DFT results

AgCuIn2S4 [I-42m] by DFT (r2SCAN) -> u_rms,∥c(Ag, 298 K) 0.186 Å, rms vibrational amplitude of silver in a direction perpendicular to c at 298 K 0.160 Å, u_rms,∥c(Cu, 298 K) 0.134 Å, rms vibrational amplitude of copper in a direction perpendicular to c at 298 K 0.144 Å, u_rms,∥c(In, 298 K) 0.114 Å, rms vibrational amplitude of indium in a direction perpendicular to c at 298 K 0.108 Å
NaZnHP2O7 [P-1] by DFT (r2SCAN) -> root-mean-square displacement of hydrogen atoms along a at 298 K 0.153 Å, √⟨u_b²⟩ of H at 298 K 0.138 Å, u_rms,∥c(H, 298 K) 0.136 Å, root-mean-square displacement of phosphorus atoms along a at 298 K 0.074 Å, √⟨u_b²⟩ of P at 298 K 0.073 Å, u_rms,∥c(P, 298 K) 0.080 Å
Ba3Si2B6O16 [P-1] by DFT (r2SCAN) -> root-mean-square displacement of boron atoms along a at 298 K 0.073 Å, √⟨u_b²⟩ of B at 298 K 0.075 Å, u_rms,∥c(B, 298 K) 0.071 Å, root-mean-square displacement of oxygen atoms along a at 298 K 0.085 Å, √⟨u_b²⟩ of O at 298 K 0.092 Å, u_rms,∥c(O, 298 K) 0.088 Å
MgHgSe2 [R3m] by r2SCAN+rVV10 -> u_rms,∥c(Mg, 298 K) 0.146 Å, rms vibrational amplitude of magnesium in a direction perpendicular to c at 298 K 0.140 Å, u_rms,∥c(Hg, 298 K) 0.194 Å, rms vibrational amplitude of mercury in a direction perpendicular to c at 298 K 0.209 Å, u_rms,∥c(Se, 298 K) 0.142 Å, rms vibrational amplitude of selenium in a direction perpendicular to c at 298 K 0.147 Å